crystal	case	method	remark	formation energy of substitutional Ir on the Si site (referenced to the elemental solids) [eV]
Ni-terminated δ-Ni2Si(100) with Ir substituted for one Si atom 3.5 Å below the surface	indices refer to a cell with b < a < c	r2SCAN+rVV10 on rescaled rev-vdW-DF2 geometries	the same calculation in rev-vdW-DF2 missed its lab check on pure metals; the clean slab may be magnetic	2.99